Compound	Symmetry	Case	Functional	Remark	Result
MgHf2Zr	P4mm	In substituting for Mg, 1 in 9	GGA-PBEsol	-	substitution energy E_sub -0.91 eV
lithium palladium iodide (Li2PdI6)	-	Na_Li in a sheet, 1 of 8 replaced	HISS	-	VBM depth below vacuum 7.04 eV
intermetallic Pt3NiAl5	No. 156	neutral Ni_i, calculated in a cell of 36 atoms	HSE	-	DOS near EF (about ±0.4 eV) 0.394 states/eV per atom
SrZn4Ge3	P4/mmm	neutral Sr vacancy, 32-atom cell	HSE	-	DOS near EF (about ±0.4 eV) 0.211 states/eV per atom
rubidium selenide (Rb2Se5)	No. 12	(0 1 0) face, 12.7 Å thick layer	GGA-PBEsol	-	electron affinity 3.64 eV
Al4C3NTi8	No. 10	neutral N_i, calculated in a cell of 32 atoms	r²SCAN	-	DOS near EF (about ±0.4 eV) 0.372 states/eV per atom
Sn3GeS4Se4	Pm	sheet, 1 layer	rVV10	-	formation energy -0.23 eV atom⁻¹
intermetallic BaPtPdAl2	No. 67	(1 1 0) face, 8.9 Å thick layer	MACE-MPA-0 (machine-learned potential)	-	surface energy σ 0.77 J/m^2
zirconium titanium niobium nitride (ZrTiNbN3)	No. 107	-	GGA-PBEsol	-	bulk elastic modulus 285 GPa
intermetallic Sc3Au2CuZn3	No. 189	(10-10) face, 12.2 Å thick layer	r²SCAN	-	surface energy σ 1.60 J/m^2
intermetallic Pt2Pd8Sn	No. 2	-	r²SCAN	-	DOS near EF (about ±0.4 eV) 1.112 states/eV per atom
intermetallic FePtNi2	No. 123	neutral Fe_Ni, pure-element reservoirs, 32-atom supercell	MACE-MPA-0 (machine-learned potential)	-	defect formation energy 0.11 eV
cobalt gallium nitride (Co3GaN)	No. 166	O_N, 1 of 7 replaced	r²SCAN	-	DOS near EF (about ±0.4 eV) 0.483 states/eV per atom; spin polarization near the Fermi level -51.38 %; net magnetic moment of the simulation cell (spin only) 22.35 Bohr magnetons; maximum local spin moment 1.091 Bohr magnetons
hafnium platinum silicide (HfPt2Si2)	No. 139	(1 0 0) face, 5.9 Å thick layer	GGA-PBEsol	-	WF 4.75 eV
scandium iron aluminum germanide (Sc2FeAl4Ge2)	No. 139	(1 0 0) face, 6.0 Å thick layer	r²SCAN	-	mean nearest-neighbour distance 2.529 Å; z_max − z_min of the slab's atomic positions 4.201 Å; minimum atomic pair distance r_min 2.389 Å
intermetallic W6Ag	No. 148	(10-10) face, 6.9 Å thick layer	r²SCAN	-	calculated band gap 0.00 eV
yttrium scandium nitride (Y2Sc5N7)	No. 12	-	GGA-PBEsol	-	formation energy -1.95 eV atom⁻¹
intermetallic NbCoAl	No. 38	-	GAM	-	DOS near EF (about ±0.4 eV) 0.998 states/eV per atom
Nb2S4Se2W	No. 8	-	N12	-	DOS near EF (about ±0.4 eV) 0.353 states/eV per atom
potassium sodium iridium hydride (K2NaIrH6)	No. 225	Cd_Ir, 1 of 4 replaced	BLYP	doubtful: it includes the strain energy of another functional's geometry	substitution energy E_sub 4.46 eV
intermetallic VCr3	No. 123	neutral Cr_V, Cr-rich environment, 32 atoms per supercell	r²SCAN	-	defect formation energy 0.97 eV
thortveitite (scandium disilicate)	-	Sr_Sc, 1 of 6 replaced	SevenNet-0 (machine-learned potential)	-	substitution energy E_sub 2.80 eV
cesium manganese vanadium chloride (CsMnVCl6)	No. 149	(11-20) face, 12.6 Å thick layer	GGA-PBEsol	-	WF 5.26 eV
ordered CaLi4As0.5P1.5	No. 6	-	HSE	-	calculated band gap 1.68 eV